Computed values

The (010) surface of Mg2Ir2Al (Immm) (8.3 Å film) was studied in WC, where its near-Fermi-level density of states (DOS, window half-width ≈ 0.2 eV) equals 0.902 states/eV per atom.